a-InGaZnO$_4$ obtained at a quenching rate of 3 K ps⁻¹, O atom (bonded to 1 In, 1 Ga and 2 Zn at 1.97 to 2.14 Å), pristine, quenched model 1; r2SCAN with semicore states (remark: such values missed their lab check; a learned potential made the glass); quadrupole coupling C_Q of ¹⁷O: -1.16 MHz